Simulation summary

## B₄O₁₁Sc₂Sr₂ (P1̄), free carriers (electrons)
HSE06+SOC results
remark: The electrons are so heavy that they may hop rather than move in bands, which the calculation assumes
Seebeck coefficient at 900 K and a carrier concentration of 1e+18 cm⁻³: -844 uV/K
Seebeck coefficient at 900 K and a carrier concentration of 1e+19 cm⁻³: -645 uV/K
Seebeck coefficient at 900 K and a carrier concentration of 1e+20 cm⁻³: -447 uV/K
Seebeck coefficient at 900 K and a carrier concentration of 1e+21 cm⁻³: -251 uV/K

## HfMnSe₅Sr₂ (Cmc2₁), at T = 300 K
r²SCAN+rVV10 results
median heat-carrier speed in the most thermally conductive direction: 1.3 km s⁻¹
κ-weighted median phonon lifetime for transport along the most conductive direction: 5.9 ps